- H_i at the Si₃N₄/Al₀.₂₅Ga₀.₇₅N interface for both polarities of Al₀.₂₅Ga₀.₇₅N, 5.4 Å into the amorphous Si3N4 from interface 2, the N face, (000-1), of Al0.25Ga0.75N against Si3N4, bonded to 1 N at charge +1, bonded to 1 Si at charge -1: hybrid DFT (HSE06) (remark: one site in one model; shallow levels aren't counted) charge state with minimum formation energy at the Al₀.₂₅Ga₀.₇₅N VBM 1 e, stable charge state at the CBM of Al₀.₂₅Ga₀.₇₅N -1 e
- an N vacancy near the interface of Al2O3 on Al0.25Ga0.75N(0001), 4.0 Å into the Al0.25Ga0.75N from interface 1, the Ga face, (0001), of Al0.25Ga0.75N against Al2O3, at a site bonded to 2 Al + 2 Ga: hybrid DFT (HSE06) (remark: one site in one model; shallow levels aren't counted) charge state with minimum formation energy at the Al₀.₂₅Ga₀.₇₅N VBM 3 e, stable charge state at the CBM of Al₀.₂₅Ga₀.₇₅N -1 e